When a Hf atom (in Cl3Hf; bonded to 3 Cl, and to 2 O of the surface) of the adsorbed product of the step O-H* + HfCl4 → O-HfCl3* + HCl on α-quartz SiO2(0001) with 9.7 geminal silanols per nm² (coverage 0.70 per nm²) is calculated with PBEsol ΔSCF on r2SCAN+rVV10 geometries (remark: its lab check passed, but had no case like this; its calibration, in a metal, may not carry over; the product may have lower forms; less sure for a transition metal in a compound), the Hf 4f7/2 binding energy (referenced to the vacuum level of the adsorbate-free surface, calibrated to one measured line) is 22.70 eV. We ran r2SCAN ΔSCF on r2SCAN+rVV10 geometries on a surface Hf atom (bonded to 6 O, and to O of the adsorbate; 1.2 Å below the adsorbate-free surface's top heavy atom) beside reacted H2O (split into OH (on Hf) and H (on O)) on bare monoclinic HfO2(-111) (coverage 0.76 per nm²) (remark: its lab check passed, but had no case like this; its calibration, in a metal, may not carry over; other products may be lower; less sure for a transition metal in a compound) and found that its Hf 4f7/2 binding energy (referenced to the vacuum level of the adsorbate-free surface, calibrated to one measured line) is 21.40 eV. When a Hf atom (bonded to 4 Cl, and to O of the surface) of intact adsorbed HfCl4 on β-Si₃N₄(0001) (6.0 OH/nm², 6.0 NH/nm²) (coverage 0.67 per nm²) is calculated with r2SCAN ΔSCF on r2SCAN+rVV10 geometries (remark: its lab check passed, but had no case like this; the surface is metastable, as it has a lower form; its calibration, in a metal, may not carry over; a bond of the surface opens; less sure for a transition metal in a compound), the Hf 4f7/2 binding energy (referenced to the vacuum level of the adsorbate-free surface, calibrated to one measured line) is 22.89 eV. We ran PBEsol ΔSCF on r2SCAN+rVV10 geometries on a Hf atom (in Cl3Hf; bonded to 3 Cl, and to Cu of the surface) of the adsorbed product of the step HfCl4 → HfCl3* + Cl* on bare Cu(111) (coverage 1.14 per nm²) (remark: its lab check passed, but had no case like this; its calibration, in a metal, may not carry over; the product may have lower forms; less sure for a transition metal in a compound) and found that its hafnium 4f7/2 electron binding energy below the Fermi level after calibration against a single experimental peak is 15.88 eV.